DFT results

crystal & symmetry & system & functional & remark & result \\
\hline
AgBi₂TaTe₂O₁₀ & P-1, No. 2 & - & HSE06 & - & computed direct gap E_g^dir 3.25 eV; computed E_g^SOC 3.00 eV; density ρ 6.89 g/cc; energy relative to competing phases 112 meV/atom \\
TiMnFeCo & F-43m, No. 216 & - & r2SCAN & - & K_0 126 GPa \\
TiBeC & P6₃/mmc, No. 194 & - & r2SCAN & - & density ρ 4.42 g/cc; cohesive energy per atom 5.99 eV per atom; electronic density of states at the Fermi level N(E_F) 0.147 per eV per atom \\
(110)-oriented Nb₃WC₄ surface & Pm-3m, No. 221 & - & r²SCAN+rVV10 & - & workfunction 3.7 eV \\
MgAuTe2 & P-3m1 & (11-21) surface & r²SCAN+rVV10 & perhaps lowered by a distortion & surface energy 0.2 J/m² \\
Sc₄ZrN₄ & C2/m, No. 12 & - & r2SCAN & - & shear modulus 128 GPa; E 310 GPa \\
Ba₅CuAs₃ & P6₃/mcm, No. 193 & - & r²SCAN+rVV10 & - & formation energy -1.0 eV per atom \\
Ca₂BiI & R-3m, No. 166 & - & HSE06 & - & N_v*K* for holes (HSE06) 1.1; smallest eigenvalue of the HSE06 hole effective mass tensor 0.28 m₀; HSE06 hole effective mass along the heaviest direction 1.44 m₀; minimum vertical separation between the two highest valence bands near the VBM (HSE06) 0.53 eV; assured p-type complexity factor at the HSE06 level 1.1; assured hole density-of-states effective mass (HSE06) 0.41 m₀ \\